DFT results

| Formula | Method | Shortest bond from adsorbate N to surface Mo [Å] | Shortest bond from adsorbate Si to surface Mo [Å] | Shortest bond from adsorbate H to surface Mo [Å] | C-N bond length within the adsorbate [Å] | N-Si bond length within the adsorbate [Å] | Si-H bond length within the adsorbate [Å] |
|---|---|---|---|---|---|---|---|
| SiH2N(CH3)2(ads) on Mo(111) | rev-vdW-DF2 | 2.29 | 2.49 | 1.92 | 1.48 | 1.85 | 1.66 |